Calculated properties

[GGA-PBEsol] Si3GeN4O2 (space group P1, triclinic): average electron effective mass = 0.50 m₀